Calculated properties

Task: estimate the HSE06+D3 result for ScHAt<sub>2</sub> (P6<sub>3</sub>/mmc, no. 194) (in the YHAt<sub>2</sub> lattice).
Answer: computed smallest valence-to-conduction band gap at the same k-point 2.591 eV

Task: estimate the r²SCAN result for BaSe3 (Cmcm).
Answer: formation energy per atom -1.18 eV atom⁻¹

Q: What does r²SCAN give for La3BiSe3 (C2/m)?
A: The CBM effective mass is 0.48 m_e.

Q: What does PET-OMat-S (machine-learned potential) give for Ag3NbS2Te2 (C2)?
A: The formation energy per atom is -0.28 eV atom⁻¹.

Q: What does PBEsol give for TaNb<sub>2</sub>Co<sub>6</sub>Ga<sub>3</sub> (Immm, no. 71)?
A: The DOS within ~0.4 eV of E<sub>F</sub> is 0.511 states/eV per atom, the spin polarization near the Fermi level is 6.43 %, the shear modulus (VRH average) is 91.93 GPa, the aggregate Young's modulus Y (VRH) is 242.0 GPa, the ω<sub>max</sub>(Γ) of the simulation cell is 253.9 cm⁻¹ and the highest spin moment of any atom is 1.015 Bohr magnetons.

Task: estimate the r²SCAN+rVV10 result for AlHfZn (I4mm, no. 107) (in the MgHfZn lattice).
Answer: DOS within ~0.2 eV of E<sub>F</sub> 0.507 states/eV per atom, average electron speed at the Fermi level 5.522 10⁵ m/s, free-carrier plasma energy averaged over all directions 5.021 eV, in-plane Drude plasma frequency 5.248 eV, c-axis Drude plasma frequency 4.533 eV and ⟨ρλ⟩ (orientational average) 12.21 10⁻¹⁶ Ω m²

Task: estimate the PET-OMAD-S (machine-learned potential) result for hcp Ru (P6<sub>3</sub>/mmc, no. 194) (uniaxial strain ∥ [11-20]: +3%, transverse dimensions constant).
Answer: strain energy 20.05 meV per atom and uniaxial normal stress (compression negative) 15.57 GPa

Q: What does r²SCAN give for Au<sub>4</sub>GeBi<sub>2</sub>S (I4/mmm, no. 139)?
A: The mean atomic volume is 21.6 Å³ per atom.

Q: What does MACE-MPA-0 (machine-learned potential) give for D022 VPd<sub>3</sub> (-2% (001) biaxial strain)?
A: The strain energy is 9.188 meV per atom and the direction-averaged in-plane stress σ<sub>ip</sub> (positive for tension) is -5.231 GPa.

Task: estimate the PBEsol result for RuAsO<sub>4</sub> (I4<sub>1</sub>md, no. 109).
Answer: formation energy per atom -1.12 eV atom⁻¹

Q: What does r²SCAN give for CdGeBi2 (I-42d, tetragonal) (fixed CdPbBi2 cell)?
A: The min. optical phonon freq. at Γ (imag. as negative) is 28.03 cm⁻¹.

Q: What does r²SCAN give for RhLiCu<sub>4</sub> (F-43m, no. 216)?
A: The electron-phonon coupling constant λ is 0.237 and the electron mean free path at 300 K is 9.771 nm.